{"formula": "BiGaS2Te", "sg": "Imm2", "xc": "DFT (r2SCAN)", "hole mass (harmonic mean over directions) [m_e]": 1.359}
{"formula": "MgCd4ZnS6", "sg": "P3m1", "case": "+2.4% biaxial strain parallel to (10-10), zero out-of-plane strain", "xc": "vdW-DF2", "hole mass (harmonic mean over directions) [m_e]": 0.449}
{"formula": "CdHgZn2S4", "sg": "Cm", "case": "-3.6% biaxial strain in the (010) plane, other dimensions held", "xc": "DFT (r2SCAN)", "hole mass (harmonic mean over directions) [m_e]": 0.434, "energy relative to the unstrained cell [meV/atom]": 31.45, "mean in-plane stress, positive in tension [GPa]": -6.479}
{"formula": "HgNCl", "sg": "P21/c", "case": "at 4 GPa", "xc": "PW91", "hole mass (harmonic mean over directions) [m_e]": 0.431}
{"formula": "ScAlTa2O8", "sg": "Imm2", "xc": "DFT-PBE", "hole mass (harmonic mean over directions) [m_e]": 2.179}
{"formula": "Hf2S3Se", "sg": "P3m1", "case": "under +2.25% shear between [0001] and [11-20]", "xc": "PBE+D3(BJ)", "hole mass (harmonic mean over directions) [m_e]": 0.304, "energy relative to the unstrained cell [meV/atom]": 0.306, "shear stress [GPa]": 0.193}
{"formula": "KGaSe2", "sg": "I-42d", "xc": "PBEsol+D3", "hole mass (harmonic mean over directions) [m_e]": 0.526}
{"formula": "GaInN2", "sg": "P3m1", "xc": "GLLB-SC", "hole mass (harmonic mean over directions) [m_e]": 0.234}
{"formula": "ZnPbSeTe", "sg": "P3m1", "xc": "DFT (r2SCAN)", "hole mass (harmonic mean over directions) [m_e]": 0.418}
{"formula": "CaGa4O7", "sg": "C2/c", "case": "ε_biax = -2% in the (001) plane", "xc": "PBE+D3", "remark": "doubtful", "hole mass (harmonic mean over directions) [m_e]": 1.809}
{"formula": "Ba2TiSnO6", "sg": "Pmm2", "case": "uniaxial strain ε = -1.6% along [001]", "xc": "DFT-PBEsol", "remark": "doubtful", "hole mass (harmonic mean over directions) [m_e]": 1.098}
{"formula": "ScGa2AlN4", "sg": "P3m1", "xc": "DFT (r2SCAN)", "hole mass (harmonic mean over directions) [m_e]": 0.599}
{"formula": "Pb3ZrTi2O9", "sg": "P4/mmm", "xc": "DFT-PBEsol", "hole mass (harmonic mean over directions) [m_e]": 0.421}
{"formula": "Hg3S2Se", "sg": "C2", "xc": "PBE+D3(BJ)", "hole mass (harmonic mean over directions) [m_e]": 1.313}
{"formula": "Mg6ZnS7", "sg": "R-3m", "case": "+0.75% uniaxial strain along [0001]", "xc": "DFT-PBE", "hole mass (harmonic mean over directions) [m_e]": 1.026, "energy relative to the unstrained cell [meV/atom]": 0.380, "uniaxial stress, positive in tension [GPa]": 0.985}
{"formula": "perovskite CsCaF3", "xc": "DFT-PBE", "remark": "doubtful", "hole mass (harmonic mean over directions) [m_e]": 3.513}
{"formula": "SnGeSeS3", "sg": "P1", "case": "ε = -1.5% along [001], all other strain components zero", "xc": "DFT-PBE", "remark": "doubtful", "hole mass (harmonic mean over directions) [m_e]": 0.790}
{"formula": "Sn3SSeTe", "sg": "P3m1", "xc": "DFT (r2SCAN)", "remark": "doubtful: the gap is so narrow that the bands may be inverted", "hole mass (harmonic mean over directions) [m_e]": 0.255}
{"formula": "ScOBiS2", "sg": "P4/nmm", "xc": "DFT-PBE", "hole mass (harmonic mean over directions) [m_e]": 0.169}
{"formula": "AgCu7O4", "sg": "R-3m", "xc": "PBE+D3(BJ)", "hole mass (harmonic mean over directions) [m_e]": 0.610}
{"formula": "AlSc3O6", "sg": "R3", "case": "uniaxial strain ε = +3% along [0001]", "xc": "DFT-PBE", "remark": "doubtful", "hole mass (harmonic mean over directions) [m_e]": 2.106}
{"formula": "BN", "sg": "P-6m2", "case": "ε_biax = +4.5% in the (0001) plane", "xc": "r2SCAN+rVV10", "remark": "doubtful", "hole mass (harmonic mean over directions) [m_e]": 1.013}
{"formula": "Sr2BiTaO6", "sg": "Pmm2", "xc": "DFT-PBEsol", "hole mass (harmonic mean over directions) [m_e]": 1.179}
{"formula": "alpha-Si3N4", "sg": "P31c", "case": "uniaxial strain ε = +0.8% along [11-20]", "xc": "GFN1-xTB (tight binding)", "remark": "doubtful", "hole mass (harmonic mean over directions) [m_e]": 2.381}